Computed values

According to DFT (PBEsol), orthorhombic HfSi2O6 in C222 (on the lattice of TiSi2O6) (remark: doubtful) has a reciprocal of the direction-averaged inverse hole effective mass of 1.691 m_e.

At the GLLB-SC level, a sheet of SnGeSe2 (+2.4% biaxial strain in its plane) shows a reciprocal of the direction-averaged inverse hole effective mass of 0.430 m_e.